First-principles data

compound; symmetry; case; method; result
Ca2Rh3Zn; R-3m; neutral Rh vacancy, 24-atom cell; r²SCAN; "mean outward shift of the defect site's first shell of neighbours 0.014 Å; largest shift of a host atom 0.065 Å"
D022 vanadium trialuminide; I4/mmm; rhenium replacing aluminum (site 2 of 2), 1 of 27 replaced; HISS; density of states within about 0.4 eV of the Fermi level 0.253 states/eV per atom